Computed values

1. BaHOBr [Pnma], (010) surface, 8.6 Å film: DFT (r2SCAN) electron affinity (EA) 1.6 eV
2. Ta₈Nb₂C₅ [P1̄], Ti at the Ta position (Ti_Ta) (site 1 of 4), sublattice concentration 1/16: DFT (r2SCAN) density of states within about 0.4 eV of the Fermi energy 0.278 states/eV per atom
3. Hf₂FePdSb₂ [I4̄2d]: hybrid DFT (HSE06) B_0 149 GPa
4. hexagonal WSi2 [P6222], Rh substituting for Si, 1 in 18: SevenNet-l3i5+D3(BJ) (machine-learned potential) substitution energy E_sub 0.0 eV
5. GeSi₁₁ [C222], Bi at the Ge position (Bi_Ge), sublattice concentration 1/4: PET-MAD-S 1.6 (machine-learned potential) substitution energy E_sub 1.4 eV
6. MnFe₃PtNi₃ (110) [P4mm], t_film = 7.3 Å: hybrid DFT (HSE06) total magnetic moment per atom 2.1 μB per atom
7. PtPd₂Cu₉ [P4/mmm], neutral vacancy on the Pt sublattice (V_Pt), 48-atom supercell, referenced to the pure elements: PET-OMat-S (machine-learned potential) E_f 1.8 eV
8. Ba5BiAs2 [I4/mcm], neutral Bi vacancy, 32-atom cell, from the pure elements: DFT (r2SCAN) E_f 3.7 eV
9. orthorhombic SiAs₂, sheet, number of layers: 3: HSE06+D3 electron affinity (EA) 3.8 eV
10. TaMoRuCo₅ [Amm2]: HISS+SOC density of states within about 0.4 eV of the Fermi energy 0.338 states/eV per atom
11. Hf₂Si [P6̄2m]: DFT (r2SCAN) density of states within about 0.4 eV of the Fermi energy 0.474 states/eV per atom, isotropic shear modulus μ (Hill approximation) 91.35 GPa, Young's modulus (Voigt–Reuss–Hill average) 226.6 GPa, elastic constant C11 272.6 GPa, elastic constant C12 82.43 GPa, elastic constant C13 98.96 GPa
12. RuNi (112̄0) [P3m1], t_film = 5.3 Å: DFT (PBEsol) work function 4.6 eV
13. TiNbZn6 [P4/mmm]: hybrid DFT (HSE06) calculated energy gap 0.0 eV
14. CaAl₄ (100) [I4/mmm], t_film = 8.6 Å: r²SCAN+D4 work function 3.9 eV
15. A15 V₃Pd [Pm3̄n], As at the Pd position (As_Pd), 25% As substitution: DFT (r2SCAN) cell parameter a 4.762 angstrom, ⟨d_NN⟩ (dopant site, 12-fold coordination) 2.591 angstrom, atomic volume change ΔΩ/Ω_0 -1.197 %
16. CsAlSe2 [Ama2], (110) surface, 13.8 Å film: hybrid DFT (HSE06) calculated energy gap 3.3 eV
17. Fe₂Co₂Al [R3̄m]: TASK total magnetic moment per atom 1.7 μB per atom
18. CaNiGe (100) [P4/nmm], t_film = 8.3 Å: DFT (r2SCAN) work function 3.3 eV
19. CaBi (110) [P4/mmm], t_film = 5.2 Å: r²SCAN+D3(BJ) density of states within about 0.2 eV of the Fermi energy 0.963 states/eV per atom
20. Ra₂SrPo₃ (101̄0) [P3̄m1], t_film = 13.1 Å: hybrid DFT (HSE06) (remark: doubtful: the cell's symmetry or starting geometry may have kept it from a lower structure) calculated energy gap 1.1 eV
21. HgZn4STe4 [R3m], (11-20) surface, 8.5 Å film: rev-vdW-DF2 (remark: doubtful: it includes the strain energy of another functional's geometry) E_surf 0.3 J m-2
22. Ni₂CuIn₂, (11-20) film, thickness t ≈ 8 Å (ordered-cell indices), Ag substitution at the outermost In sites: HISS work function 4.4 eV
23. La5Co2Te [Fmmm], Se substituting for Te, 1 in 4: hybrid DFT (HSE06) (remark: doubtful: this method may have relaxed the cell to another structure than the given one) density of states within about 0.4 eV of the Fermi energy 0.739 states/eV per atom
24. Hf₂TaS₅Te [Cm], sheet, number of layers: 2: HSE06+D3(BJ) calculated energy gap 0.0 eV